Calculated properties

At the r2SCAN meta-GGA level, face-centred cubic iridium (100) surface carrying one sulfur adatom per surface cell (118 Å² surface cell) shows a d(Ir–S), mean over bonds between added atoms and substrate of 2.40 Å.